DFT (r2SCAN) gives the (001) surface of La5Ir2 (C2/c) (7.3 Å film) an average nearest-neighbor distance of 2.768 Å, a slab thickness between the outermost nuclei of 5.878 Å and a minimum atomic pair distance r_min of 2.688 Å.

DFT (r2SCAN) gives the (001) surface of Ir2Si (Pnma) (11.5 Å film) an average nearest-neighbor distance of 2.412 Å, a slab thickness between the outermost nuclei of 10.03 Å and a minimum atomic pair distance r_min of 2.349 Å.

DFT (r2SCAN) predicts that the (11-20) surface of Ni3AuSn6 (R-3m) (6.4 Å film) has an average nearest-neighbor distance of 2.594 Å, a slab thickness between the outermost nuclei of 4.679 Å and a minimum atomic pair distance r_min of 2.524 Å.

DFT (r2SCAN) predicts that an iridium(IV) oxide(101) slab (P4₂/mnm) (10.3 Å film) has an average nearest-neighbor distance of 1.933 Å, a slab thickness between the outermost nuclei of 9.224 Å and a minimum atomic pair distance r_min of 1.875 Å.